Calculated properties

| formula | system | theory | remark | result |
|---|---|---|---|---|
| Ge-doped MgZnO2 (Pmc2₁) with 3.12% of the Mg sites replaced by Ge (6.6×10²⁰ cm⁻³) | ordered alloy, periodic array of neutral dopants, at the undoped r2SCAN lattice, no spin-orbit coupling | LAK on r2SCAN geometries | not checked against measurements | calculated Ē_IB − E_VBM of the lowest in-gap impurity band 0.23 eV; calculated lowest in-gap impurity band, lower edge relative to the valence band maximum 0.13 eV; calculated upper edge of the lowest impurity band in the forbidden gap relative to the valence-band top 0.32 eV; occupation of the lowest impurity band in the band gap 100 %; share on Ge of the lowest impurity band in the gap 0.0 %; weight on Ge neighbor sites of the lowest-lying impurity band in the gap 21 % |
| GaN (space group P63mc) doped with 2.7×10²¹ cm⁻³ Sb (6.25% of the N sublattice) | periodic array of neutral dopants, at the undoped r2SCAN lattice, no spin-orbit coupling | HSE06 on r2SCAN geometries | not checked against measurements; the valence band edge is ill-defined | calculated Ē_IB − E_VBM of the lowest in-gap impurity band 0.23 eV; calculated lowest in-gap impurity band, lower edge relative to the valence band maximum -0.02 eV; calculated upper edge of the lowest impurity band in the forbidden gap relative to the valence-band top 0.63 eV; occupation of the lowest impurity band in the band gap 100 %; share on Sb of the lowest impurity band in the gap 39 %; weight on Sb neighbor sites of the lowest-lying impurity band in the gap 26 % |